wurtzite MgSe [No. 186] by GGA-PBEsol -> formation enthalpy -1.22 eV/atom; vs expt.: MgSe (phase not stated): formation enthalpy -272.9 kJ/mol